vdW-DF-cx predicts that ZrTi₅Sn₂ intermetallic (Pmm2, #25) (remark: doubtful: it includes the strain energy of another functional's geometry) has a formation energy of -0.3 eV/atom.

hybrid DFT (HSE06) gives Be2Hf (P6/mmm) (remark: doubtful: it includes the strain energy of another functional's geometry) a formation energy of -0.2 eV/atom.

DFT (PBEsol) predicts that Cs4PdPtNi2H12 (C2/m) has a formation energy of -0.3 eV/atom.

r2SCAN+SOC predicts that RhPt₃ intermetallic (I4/mmm, #139) (remark: doubtful: it includes the strain energy of another functional's geometry) has a formation energy of 0.0 eV/atom.

OFR2 predicts that Fe₇Ga₃ intermetallic (C2/m, #12) (remark: doubtful: it includes the strain energy of another functional's geometry) has a formation energy of -0.1 eV/atom.

GAM gives ScTi₃ intermetallic (Pmmn, #59) (remark: doubtful: it includes the strain energy of another functional's geometry) a formation energy of 0.1 eV/atom.

r2SCAN+D3(BJ)-ATM gives BaZn₂Bi₂ intermetallic (I4/mmm, #139) a formation energy of -0.5 eV/atom.

DFT (PBEsol) gives Cs2RbKCd4P4 (C2/m) a formation energy of -0.3 eV/atom.

DFT-LDA gives Co₆AlAgCu₆ intermetallic (Pm, #6) (remark: doubtful: it includes the strain energy of another functional's geometry) a formation energy of 0.1 eV/atom.

PET-MAD-S 1.6 (machine-learned potential) gives HfIrIn (P-62m) a formation energy of -0.7 eV/atom.

revTPSS gives Pb₅S₂SeTe₂ (Imm2, #44) (remark: doubtful: it includes the strain energy of another functional's geometry) a formation energy of -0.5 eV/atom.

r2SCAN+D4 predicts that sodium silver fluoride (NaAgF₂) (C2/m, #12) has a formation energy of -2.0 eV/atom.